- C diffusion along the coincidence interface of Mo(001) with TiN(001), matched at 8:9 surface cells, rotated by 45°, TiN strained by -0.7% and -0.7%: PBEsol (remark: the same calculation in r2SCAN missed its lab check; an idealized interface) energy of the substitutional C above the most stable state of C there 1.61 eV, energy of the interstitial C above the most stable state of C there 0.00 eV